Computed values

B1 zinc oxide; PBE+D3; effective mass of electrons 0.18 m0 [expt.: ZnO (wurtzite, P63mc): electron mass 0.23 m_e (band mass, high-frequency limit, cyclotron resonance)]
O5 Ta1 V1 in Pnma, -1.2% biaxial strain parallel to (001); r2SCAN meta-GGA; effective mass of electrons 0.73 m0
Hf2 S10 Ti2 Zr1, 2D slab, -0.5% in-plane uniaxial strain perpendicular to the shortest lattice vector; DFT (PBEsol) (remark: doubtful); effective mass of electrons 0.45 m0
MgY2Te4 in P-6m2; DFT-LDA; effective mass of electrons 0.91 m0